A (001)-oriented surface of NiTa2O6 [P4_2/mnm] (4.5 Å film) was studied in DFT (r2SCAN), where its largest local magnetic moment (spin contribution) equals 1.641 μB. Pt7Ag5 [C2/m] was studied in DFT (LDA), where its near-Fermi-level density of states (DOS, window half-width ≈ 0.4 eV) equals 0.661 states/eV per atom. Sn_V in VW2 [I4/mmm] (1 in 9) was studied in hybrid DFT (HSE06), where its near-Fermi-level density of states (DOS, window half-width ≈ 0.4 eV) equals 0.460 states/eV per atom. LaAuCuPt [Cmc2_1] was studied in TM, where its near-Fermi-level density of states (DOS, window half-width ≈ 0.4 eV) equals 0.400 states/eV per atom. P_Te in La2AsTe [R3m] (1 in 13) was studied in PET-MAD-S 1.6 (machine-learned potential), where its substitutional energy equals 0.85 eV. S_Te in ordered Hg0.25Zn0.75Se0.75Te0.25 [P3m1] (1 in 4) was studied in hybrid DFT (HSE06), where its substitutional energy equals -0.59 eV. B_C (next to 6 V) in VTaCSi [P-3m1] (1 in 8) was studied in DFT-PBEsol, where its substitutional energy equals 0.31 eV. Within GW (G₀W₀@PBEsol), a (100)-oriented surface of B2NP [Pmn2_1] (7.2 Å film) is found to have a calculated Eg of 3.01 eV.